First-principles data

1. orthorhombic BaO₄Sr (Pmn2₁, orthorhombic), (100) face, film thickness 7.6 Å: GGA-PBEsol E_vac − E_CBM 1.0 eV
2. Sn2SeTe (C2/m), sheet, 1 layer: rev-vdW-DF2 computed electronic band gap 0.7 eV
3. orthorhombic K₄O₅Sb₂ (Amm2, orthorhombic): MACE-MPA-0 (machine-learned potential) atomic volume 22 Å3/atom
4. rhombohedral AgCrTe₂ (R3m, rhombohedral), (11-20) face, film thickness 6.2 Å: r²SCAN (remark: doubtful: it includes the strain energy of another functional's geometry) E_surf 0.4 J/m²
5. HfBr4 (P2/c): r2SCAN+D3(BJ) atomic volume 32 Å3/atom
6. tetragonal GeNi₆Si (P4/mmm, tetragonal): GGA-PBEsol (remark: doubtful) mean density of states in a window of roughly ±0.4 eV centred on EF 0.527 states/eV per atom
7. GaAlO3 (R3c), neutral Ga vacancy, 40-atom cell: DFT-LDA total magnetization of the cell 3 μB, largest local spin magnetic moment μ_spin 0.269 μB
8. triclinic Se₇TaTeV (P1, triclinic): PET-OMat-S (machine-learned potential) E_f -0.4 eV atom⁻¹
9. monoclinic AlAs₄GaIn₂ (Cm, monoclinic), (010) face, film thickness 4.2 Å: HSE06@PBE computed smallest direct gap 2.405 eV
10. monoclinic AgMo (P2₁/m, monoclinic): EAM (force field) (remark: doubtful) Voigt–Reuss–Hill shear modulus 37.06 GPa, VRH-averaged elastic modulus E 101.2 GPa, νH 0.365, polycrystalline longitudinal elastic wave velocity vl 4.239 km s⁻¹, polycrystalline shear wave velocity 1.956 km s⁻¹, elastic Debye temperature θD 252.8 K
11. CsCl-type AlRu, (110) face, film thickness 6.3 Å: r²SCAN (remark: doubtful: it includes the strain energy of another functional's geometry) E_surf 2.4 J/m²
12. 2H-Te₂W (P6₃/mmc, hexagonal), free-standing 2D crystal, 1L: WC computed electronic band gap 1.1 eV; vs experiment: Te2W (1T'): band gap 0.06 eV (monolayer, film, epitaxial, approximate, spin-orbit gap, STS and ARPES)
13. monoclinic NbSe₅V (P2/m, monoclinic): GGA-PBEsol mean density of states in a window of roughly ±0.4 eV centred on EF 0.535 states/eV per atom
14. tetragonal Cl₂ILi₃ (I4/mmm, tetragonal): HSE computed smallest direct gap 5.992 eV
15. trigonal Al₂AsP (P3m1, trigonal), selenium substitutional on phosphorus (site 2 of 2), 1 out of 8: DFT-LDA computed width of the largest electronic gap close to EF 1.179 eV, computed energy gap between occupied and unoccupied states 0.000 eV
16. rhombohedral In₂PSb (R-3m, rhombohedral), (11-20) face, film thickness 6.0 Å: GGA-PBE average nearest-neighbor distance 2.754 angstrom, height difference between the highest and lowest nuclei in the film 4.139 angstrom, shortest interatomic distance d_min 2.627 angstrom